Ba2MnPd3Sb4 (barium manganese palladium antimonide) (P-4m2) was studied in r2SCAN+rVV10, where its Ba 5p PDOS per atom integrated over occupied states equals 6.0, its occupied Ba 5p band centre relative to EF equals -13.49 eV, its Mn 3d PDOS per atom integrated over occupied states equals 5.5, its occupied Mn 3d band centre relative to EF equals -3.45 eV, its Pd 4d PDOS per atom integrated over occupied states equals 9.4 and its occupied Pd 4d band centre relative to EF equals -3.10 eV.
the Rh-Pt-Ga compound RhPtGa2 (P4/mmm) was studied in r2SCAN, where its Rh 4d PDOS per atom integrated over occupied states equals 8.4, its occupied Rh 4d band centre relative to EF equals -3.02 eV, its Pt 5d PDOS per atom integrated over occupied states equals 9.0, its occupied Pt 5d band centre relative to EF equals -4.29 eV, its Ga 4s PDOS per atom integrated over occupied states equals 1.0 and its occupied Ga 4s band centre relative to EF equals -8.12 eV.
Na3PaCl7 (sodium protactinium chloride) (Cm) was studied in r2SCAN+rVV10, where its Pa 6d PDOS per atom integrated over occupied states equals 2.1, its Pa 5f PDOS per atom integrated over occupied states equals 1.8, its barycentre of the filled part of the Pa 5f band referenced to the valence band edge Ev equals -1.55 eV, its Cl 3p PDOS per atom integrated over occupied states equals 5.5 and its barycentre of the filled part of the Cl 3p band referenced to the valence band edge Ev equals -3.86 eV.
Within r2SCAN+rVV10, the Y-Ag-Bi compound Y2AgBi4 (P-4m2) is found to have a Bi 6p PDOS per atom integrated over occupied states of 3.5 and an occupied Bi 6p band centre relative to EF of -2.51 eV.
LaPd4S2 (lanthanum palladium sulfide) (P42/mnm) was studied in r2SCAN, where its S 3p PDOS per atom integrated over occupied states equals 4.4 and its occupied S 3p band centre relative to EF equals -5.13 eV.
CuP4Se4I (Cmce) was studied in r2SCAN+rVV10, where its Cu 3d PDOS per atom integrated over occupied states equals 9.7, its barycentre of the filled part of the Cu 3d band referenced to the valence band edge Ev equals -2.32 eV, its P 3p PDOS per atom integrated over occupied states equals 3.2, its Se 4p PDOS per atom integrated over occupied states equals 4.2, its I 5p PDOS per atom integrated over occupied states equals 5.5 and its barycentre of the filled part of the I 5p band referenced to the valence band edge Ev equals -2.18 eV.
Within r2SCAN+rVV10, Ba4SbI3 (P2/c) is found to have a Ba 5p PDOS per atom integrated over occupied states of 6.0, an occupied Ba 5p band centre relative to EF of -15.03 eV, a Sb 5s PDOS per atom integrated over occupied states of 1.8, an occupied Sb 5s band centre relative to EF of -8.94 eV, a Sb 5p PDOS per atom integrated over occupied states of 5.0 and an occupied Sb 5p band centre relative to EF of -2.16 eV.
the Ba-Ir-Ag-Au compound Ba6IrAg2Au (P21/c) was studied in r2SCAN, where its Ba 5p PDOS per atom integrated over occupied states equals 6.0, its occupied Ba 5p band centre relative to EF equals -14.20 eV, its Ir 5d PDOS per atom integrated over occupied states equals 8.9, its occupied Ir 5d band centre relative to EF equals -1.94 eV, its Ag 4d PDOS per atom integrated over occupied states equals 9.9 and its occupied Ag 4d band centre relative to EF equals -4.74 eV.
Within r2SCAN, the V-Rh compound V8Rh (I4/mmm) is found to have a V 3d PDOS per atom integrated over occupied states of 4.0, an occupied V 3d band centre relative to EF of -1.45 eV, a Rh 4d PDOS per atom integrated over occupied states of 8.2 and an occupied Rh 4d band centre relative to EF of -3.65 eV.
the Ti-Ga-Al compound Ti5Ga2Al (I4/mmm) was studied in r2SCAN, where its Ti 3d PDOS per atom integrated over occupied states equals 2.9, its occupied Ti 3d band centre relative to EF equals -1.28 eV, its Ga 4s PDOS per atom integrated over occupied states equals 1.1, its occupied Ga 4s band centre relative to EF equals -6.89 eV, its Ga 4p PDOS per atom integrated over occupied states equals 2.4 and its occupied Ga 4p band centre relative to EF equals -3.19 eV.
Within r2SCAN+rVV10, Na6PbBr8 (Fm-3m) is found to have a Pb 6s PDOS per atom integrated over occupied states of 2.0, a barycentre of the filled part of the Pb 6s band referenced to the valence band edge Ev of -6.28 eV, a Pb 6p PDOS per atom integrated over occupied states of 1.5, a Br 4p PDOS per atom integrated over occupied states of 5.6 and a barycentre of the filled part of the Br 4p band referenced to the valence band edge Ev of -1.73 eV.
Ni2In-type ytterbium dihydride was studied in r2SCAN, where its Yb 5d PDOS per atom integrated over occupied states equals 1.7, its occupied Yb 5d band centre relative to EF equals -4.99 eV, its Yb 4f PDOS per atom integrated over occupied states equals 13.8, its occupied Yb 4f band centre relative to EF equals -0.53 eV, its H 1s PDOS per atom integrated over occupied states equals 1.1 and its occupied H 1s band centre relative to EF equals -5.36 eV.
Within r2SCAN, BaLaIn2Sn2 (P-3m1) is found to have a Ba 5p PDOS per atom integrated over occupied states of 5.9, an occupied Ba 5p band centre relative to EF of -13.86 eV, a La 5d PDOS per atom integrated over occupied states of 2.1, an occupied La 5d band centre relative to EF of -1.97 eV, a La 4f PDOS per atom integrated over occupied states of 0.1 and an occupied La 4f band centre relative to EF of -1.37 eV.
NbV2B6 (niobium vanadium boride) (P6/mmm) was studied in r2SCAN, where its Nb 4d PDOS per atom integrated over occupied states equals 4.2, its occupied Nb 4d band centre relative to EF equals -4.94 eV, its V 3d PDOS per atom integrated over occupied states equals 3.9, its occupied V 3d band centre relative to EF equals -3.19 eV, its B 2p PDOS per atom integrated over occupied states equals 2.5 and its occupied B 2p band centre relative to EF equals -6.24 eV.
Within r2SCAN, Nb4Al2CN (P-3m1) is found to have a Nb 4d PDOS per atom integrated over occupied states of 4.0, an occupied Nb 4d band centre relative to EF of -3.08 eV, an Al 3p PDOS per atom integrated over occupied states of 2.1, an occupied Al 3p band centre relative to EF of -3.20 eV, a C 2p PDOS per atom integrated over occupied states of 3.1 and an occupied C 2p band centre relative to EF of -4.74 eV.
Within r2SCAN, LaRh2SnP (lanthanum rhodium tin phosphide) (P4/nmm) is found to have a La 5d PDOS per atom integrated over occupied states of 2.1, an occupied La 5d band centre relative to EF of -2.78 eV, a La 4f PDOS per atom integrated over occupied states of 0.2, an occupied La 4f band centre relative to EF of -2.06 eV, a Rh 4d PDOS per atom integrated over occupied states of 8.4 and an occupied Rh 4d band centre relative to EF of -2.87 eV.